An In vacancy adjacent to a H interstitial defect in zinc blende indium phosphide (charge -1, spin 1/2, about Cs symmetry, nucleus: In with 4 P at 2.54 to 2.57 Å, 2.56 Å from the atom with the most spin, mean of 2 alike) was studied in DD-PBE0 on HSE06 geometries, where its local spin population from Voronoi analysis equals 0.005 electrons. Within r2SCAN on HSE06 geometries, a C atom occupying an O lattice site adjacent to a Si atom occupying a Zr lattice site in monoclinic zirconia (space group P2_1/c, No. 14) (charge +3, spin 1/2, on the O site with 3 Zr at a mean 2.09 Å, about C1 symmetry, nucleus: C with 2 O at 1.33 to 1.37 Å, 1 Si at 1.85 Å and 1 Zr at 2.73 Å, part of the defect and with the most spin) is found to have a local spin population from Voronoi analysis of 0.543 electrons. Within r2SCAN on HSE06 geometries, a Cl atom occupying a C lattice site adjacent to a Ti atom occupying a Si lattice site in 4H-silicon carbide (space group P6_3mc, No. 186) (4H polytype, charge +1, spin 1, on the quasi-cubic site of C and the quasi-cubic site of Si, about Cs symmetry, nucleus: Ti with 4 C at 1.96 to 2.38 Å, 1 Cl at 2.41 Å and 1 Si at 2.63 Å, part of the defect and with the most spin) (remark: the ground state is unsure) is found to have a local spin population from Voronoi analysis of 0.698 electrons. A W atom occupying a Hf lattice site adjacent to an O vacancy in monoclinic hafnium oxide (charge +2, spin 1, on the O site with 3 Hf at a mean 2.08 Å, about C1 symmetry, nucleus: Hf with 7 O at 2.04 to 2.23 Å, 3.37 Å from the atom with the most spin) was studied in HSE06, where its local spin population from Voronoi analysis equals 0.007 electrons, its s-orbital spin population in the atom's PAW sphere equals 0.001 electrons and its d contribution to the site's PAW-sphere spin magnetisation equals 0.006 electrons.